Q: What does r2SCAN+rVV10//rev-vdW-DF2 give for Ir(111) with adsorbed CH3C(N)NC (remark: the same calculation in rev-vdW-DF2 missed its lab check)?
A: The formation energy (against CH4(g), NH3(g) and H2(g)) is 4.42 eV.

Task: estimate the optB88-vdW//rev-vdW-DF2 result for Mo(111) with adsorbed MoCl (remark: the same calculation in rev-vdW-DF2 missed its lab check).
Answer: formation energy (against Mo(s), HCl(g) and H2(g)) -2.13 eV